Simulation summary

compound, space group, functional, remark, result
CaTa2O6, Pm-3, r2SCAN meta-GGA, has imaginary modes, minimum phonon frequency (negative if imaginary) -87 cm^-1; maximum phonon frequency 963 cm^-1
Ga₂SnSe₄, "Cccm, no. 66", r2SCAN+rVV10, has imaginary modes, minimum phonon frequency (negative if imaginary) -49 cm^-1; maximum phonon frequency 290 cm^-1
AgTiSnS4, Imma, r2SCAN meta-GGA, has imaginary modes, minimum phonon frequency (negative if imaginary) -229 cm^-1
Au₂TiAl, "Fm3̄m, no. 225", r2SCAN meta-GGA, has imaginary modes, minimum phonon frequency (negative if imaginary) -16 cm^-1; maximum phonon frequency 266 cm^-1
Li₄TeO₅, "P1̄, no. 2", r2SCAN meta-GGA, has imaginary modes, minimum phonon frequency (negative if imaginary) -35 cm^-1; maximum phonon frequency 797 cm^-1; frequency of the highest longitudinal optical (LO) mode at the Γ point 797 cm^-1
Sr₅FeTi₄O₁₅, "C2/m, no. 12", r2SCAN+U, has imaginary modes, minimum phonon frequency (negative if imaginary) -198 cm^-1; maximum phonon frequency 844 cm^-1; frequency of the highest longitudinal optical (LO) mode at the Γ point 824 cm^-1
MgZrMoO₆, "P4₂nm, no. 102", r2SCAN meta-GGA, has imaginary modes, minimum phonon frequency (negative if imaginary) -64 cm^-1; maximum phonon frequency 849 cm^-1
SrZrO₃, "Imma, no. 74", r2SCAN meta-GGA, has imaginary modes, minimum phonon frequency (negative if imaginary) -69 cm^-1; maximum phonon frequency 800 cm^-1